Simulation summary

Crystal  Symmetry  Case  Functional  Remark  Surface energy [J/m²]
tetragonal Cu5Al2Si (100)  I4/mmm  3.8 Å thick layer  MACE-MPA-0 (machine-learned potential)  -  1.18
Cs5CuAs2  R-3m  (10-10) surface, 5.3 Å film  BEEF-vdW  doubtful: it includes the strain energy of another functional's geometry  0.18
Rb2PtH6  Fm-3m  (110) surface, 11.9 Å film  TPSS  doubtful: it includes the strain energy of another functional's geometry  0.17
orthorhombic TaPt2 (001)  Cmcm  11.8 Å thick layer  PBEsol  -  2.07
monoclinic Sc6GeTe5 (010)  C2/m  12.2 Å thick layer  PBEsol  -  0.71
NiCuAl2  R3m  (11-20) surface, 6.8 Å film  PBEsol  -  1.49
hexagonal Mg2Ni3P (10-10)  P63/mmc  4.2 Å thick layer  PET-MAD-S 1.6 (machine-learned potential)  -  1.69
rhombohedral ScZr2Rh4Zn (11-20)  R-3m  11.2 Å thick layer  r2SCAN+SOC  doubtful: it includes the strain energy of another functional's geometry  1.73
MgW4Ir5  P4/mmm  (110) surface, 7.9 Å film  rev-vdW-DF2  doubtful: it includes the strain energy of another functional's geometry  3.40
HfVAu4  P4/mmm  (101) surface, 6.4 Å film  PBEsol  -  1.83
hexagonal Ni6Zn2Ge (10-10)  P-62m  11.7 Å thick layer  vdW-DF2  doubtful: it includes the strain energy of another functional's geometry  1.16
Ca2Cu3Ge  P63/mmc  (10-10) surface, 4.6 Å film  PBEsol  -  0.90
orthorhombic Ra2PdO3 (100)  Immm  7.9 Å thick layer  LDA  doubtful: it includes the strain energy of another functional's geometry  0.96
monoclinic Pb6S2SeTe3 (010)  C2/m  6.6 Å thick layer  vdW-DF2  doubtful: it includes the strain energy of another functional's geometry  0.50
double perovskite La2NiPtO6 (010)  -  5.7 Å thick layer  MACE-MPA-0 (machine-learned potential)  -  1.15
TaRuSi  P21/m  (010) surface, 3.7 Å film  HISS+SOC  doubtful: it includes the strain energy of another functional's geometry  2.89
orthorhombic ZrTiN (100)  Pmmn  9.5 Å thick layer  rMS-RPBEl  doubtful: it includes the strain energy of another functional's geometry  2.33
monoclinic InGa3N2As2 (010)  Cm  3.6 Å thick layer  PBEsol  -  0.04
tetragonal Y8Al (110)  I4/mmm  7.4 Å thick layer  r2SCAN  -  1.05
tetragonal Cu3In (100)  I4/mmm  3.8 Å thick layer  PET-OMat-S (machine-learned potential)  -  1.07
trigonal MgZrSb2 (10-10)  P-3m1  7.1 Å thick layer  LDA  doubtful: it includes the strain energy of another functional's geometry  0.99
monoclinic Cu2Ge3O8 (100)  C2/m  14.4 Å thick layer  mBEEF  not the ground state; doubtful: it includes the strain energy of another functional's geometry  0.59
orthorhombic Na4LiI5 (100)  Immm  6.7 Å thick layer  optB88-vdW  doubtful: it includes the strain energy of another functional's geometry  0.38
monoclinic V3Se4 (010)  C2/m  8.3 Å thick layer  SevenNet-l3i5 (machine-learned potential)  not the ground state  0.70